Simulation summary

Crystal  Symmetry  System  Method  Work function Φ [eV]  observed
galena (PbS)  Fm-3m  (110) surface, 10.6 Å film  DFT (PBEsol)  4.41  PbS (Fm-3m): work function 4.8 eV
orthorhombic PtSi(0 1 0)  -  thickness t = 9.0 Å  DFT (PBE)  4.94  PtSi (Pnma): work function 4.97 eV